DFT results

Q: What does r2SCAN meta-GGA give for La7InNb24O72 (P1) (no spin)?
A: The formation energy is -3.1 eV per atom.

Q: What does r²SCAN+rVV10 give for rhombohedral Ga₃O₇P (R3m)?
A: The net magnetic moment is 0.0 μB per atom.

Q: What does r2SCAN meta-GGA give for cubic CoGaV₆ (Pm3̄)?
A: The volume is 13 Å³ per atom.

Q: What does r²SCAN+U give for rhombohedral C₆FeKLi₃O₁₂ (R3̄c)?
A: The volume is 12 Å³ per atom.

Q: What does r2SCAN meta-GGA give for a hexagonal Cu₄InMn(112̄3) slab (P6₃mc)?
A: The surface energy is 1.6 J/m².

Task: estimate the the study of a defect (r²SCAN+rVV10, against HSE06's band edges) result for the F interstitial in rhombohedral PbSnTe₂ (R3̄m).
Answer: defect's formation energy in mid-gap, under the growth that favours it 0.43 eV and interstitial's formation energy in mid-gap, from its element -3.01 eV

Task: estimate the r²SCAN+rVV10 result for CdZn2S3 (Cmc21).
Answer: bulk modulus 74 GPa

Task: estimate the the study of doping limits (r²SCAN+rVV10, against HSE06's band edges) result for tetragonal ordered MgTe₀.₅S₀.₅ (I4̄2d).
Answer: n-type doping limit below the conduction-band bottom -0.33 eV, p-type doping limit above the valence-band top 0.33 eV and lower doping limit -0.33 eV